gaseous Mo(iPrCp)2H, name: hydridobis(isopropylcyclopentadienyl)molybdenum; binary-encounter-Bethe (BEB) theory on Hartree-Fock orbitals with an ωB97M-V threshold (remark: not checked against measurements; Hartree-Fock's electronic state may differ from DFT's); total electron-impact ionization cross section at 8 eV: 0.429 Å²; total electron-impact ionization cross section at 10 eV: 1.46 Å²; total electron-impact ionization cross section at 12 eV: 3.51 Å²; total electron-impact ionization cross section at 15 eV: 7.48 Å²; total electron-impact ionization cross section at 20 eV: 16.5 Å²; total electron-impact ionization cross section at 30 eV: 29.8 Å²
bare Ru(0001) slab, reaction Ru(tmm)(CO)3 → Ru(tmm)(CO)2* + CO* (Ru(tmm)(CO)3 = tricarbonyl(trimethylenemethane)ruthenium) at a full inhibitor layer of bis(dimethylamino)dimethylsilane (bound by SiMe2(NMe2)2 → SiC6H17N2* + ½ H2; 1.9 per nm²), A = 1.57 nm² per cell; r2SCAN+rVV10 (remark: not checked against measurements; the inhibitors move aside, over an unknown barrier); reaction energy (from the separated reactants to the adsorbed products): -2.55 eV
scission of surface-bound CH2NH2 into surface-bound CH2 and NH2 on the Al/Rh termination of RhAl(110); harmonic transition-state theory on RPBE//rev-vdW-DF2; log10 of the forward rate constant in s⁻¹ (200 °C): 1.5; log10 of the forward rate constant in s⁻¹ (300 °C): 3.6; log10 of the forward rate constant in s⁻¹ (400 °C): 5.1; log10 of the backward rate constant in s⁻¹ (300 °C, per site at unit coverages): 5.0
elementary step WCl6* + SiCl3* → WCl5* + SiCl4* on Si-terminated tetragonal WSi2(112); RPBE//rev-vdW-DF2 (remark: this method puts whole depositions too far uphill); reaction energy (each species adsorbed separately): 0.33 eV
amorphous phase of In-Ga-Zn-O with 1:1:2 cation stoichiometry, O atom (bonded to 2 In, 1 Ga and 1 Zn at 1.88 to 2.44 Å), defect-free, melt-quenched sample 5; r²SCAN (remark: such values missed their lab check; a learned potential made the glass); quadrupole coupling C_Q of ¹⁷O: -3.19 MHz; field-gradient asymmetry η: 0.85
gaseous NbBr, name: niobium monobromide; ωB97M-V without VV10//ωB97X-D3(BJ); dipole moment: 4.23 D
amorphous InGaZnO4, O atom (bonded to 2 In and 1 Ga; 3.14 Å from the defect) at an O vacancy holding one H (charge +1; as H on metal; the missing O was bonded to 1 In, 1 Ga and 1 Zn; nearest metals Zn at 2.0 Å, Ga at 2.0 Å, In at 2.5 Å, Ga at 2.7 Å and Ga at 3.1 Å); LAK on r2SCAN geometries (remark: such values missed their lab check; a learned potential made the glass); quadrupole coupling C_Q of ¹⁷O: 5.23 MHz
gas-phase dissociative ionization e⁻ + RuCpMe(CO) → RuMe(CO)⁺ + Cp + 2 e⁻; B2GP-PLYP-D3(BJ)//ωB97X-D3(BJ) (remark: not checked against measurements); thermochemical threshold energy at 0 K: 11.66 eV
reaction of Si(OH)F2-H with F⁻ in water that breaks the Si–H bond, microsolvated by 3 extra waters, 1 mol/L etchant, associative route; ωB97M-V/C-PCM//B3LYP-D4 (remark: this method missed its lab check); Gibbs energy of the reactant complex relative to the separated reactants (25 °C): 11.6 kJ/mol; Gibbs energy of the intermediate relative to the separated reactants (adduct, 25 °C): -19.6 kJ/mol; Gibbs energy of the second transition state relative to the separated reactants (Si-O forms, Si-H breaks and 3 H transfers, 25 °C): 87.3 kJ/mol; Gibbs energy of the product complex relative to the separated reactants (25 °C): -111.0 kJ/mol
CH3C adsorbed on Co/Si-terminated CoSi2(110), in-plane cell area 1.21 nm²; r2SCAN+rVV10//rev-vdW-DF2 (remark: not checked against measurements; the surface itself rearranges; lies above a mixture of thinner and denser layers in rev-vdW-DF2; may be too high, as it was run without spin); mean formation energy per adsorbate (9.1 per nm², against CH4(g) and H2(g)): 2.27 eV
Os (P6_3/mmc, no. 194), O_i migration, ∥ [001] (fastest axis), P_H2O = P_H2 = 1 bar, dilute behavior assumed, formation of compound phases excluded; RPBE + harmonic transition-state theory on rescaled r2SCAN geometries and vibrations (remark: the same calculation in r2SCAN missed its lab check on diffusivities; reaching this path from the most stable site may cost more); log10 of the permeability in atoms/(m s) (100 °C): -68.0; log10 of the permeability in atoms/(m s) (400 °C): -28.8; log10 of the permeability in atoms/(m s) (800 °C): -10.5
Re(0001) with 3.8×10¹⁴ Cl/cm² on its terrace, etch step *ReCl + *Cl → ReCl2(g) (the Re is an adatom, and takes Cl from the terrace), surface area of 1.05 nm² per cell; r2SCAN+rVV10; Re-Cl distance at the transition state (a bond that the reaction forms): 2.65 Å; Re-Cl distance at the transition state (a bond that the reaction breaks, shortest of 3): 2.64 Å; Re-Cl distance at the transition state (a bond that the reaction breaks, longest of 3): 4.68 Å; lower bound on the transition state's imaginary frequency: 86 cm-1